Simulation summary

PBEsol predicts that the Fe-Ga compound FeGa (Pm-3m) has a bulk modulus K of 200 GPa. SevenNet-0 (machine-learned potential) gives ordered MgSe0.75S0.25 (P-43m) a bulk modulus K of 48 GPa. PET-OMat-S (machine-learned potential) gives MgHg2Zn2Se5 (C2221) a bulk modulus K of 47 GPa. CHGNet 0.3.0 (machine-learned potential) gives AsIn2AlO6 (R3) a bulk modulus K of 71 GPa. N12 gives Heusler SnNi2Lu a bulk modulus K of 125 GPa. Experiment gives CdTe (phase not stated) a bulk modulus of 42.4 GPa (298 K, adiabatic, from measured elastic constants). r2SCAN gives CdTe (P6422) a bulk modulus K of 46 GPa. PBEsol gives Ag2SrO2 (P-3m1) a bulk modulus K of 98 GPa. SevenNet-l3i5 (machine-learned potential) predicts that AuScTe2 (I-42d) has a bulk modulus K of 50 GPa.